* Mn2PdAu5 (Pbam): DFT-r2SCAN magnetic moment per atom 0.00 μB per atom
* YZr2Zn (P4mm): DFT-r2SCAN free-carrier plasma frequency 3.18 eV, root-mean-square Fermi velocity 3.27 ×10⁵ m/s, resistivity–mean free path product (ρλ) 17.3 ×10⁻¹⁶ Ω m², smallest intraband plasma frequency 2.03 eV, ħω_p (max) 3.62 eV, resistivity scaling figure of merit ρλ for the best axis 13.4 ×10⁻¹⁶ Ω m²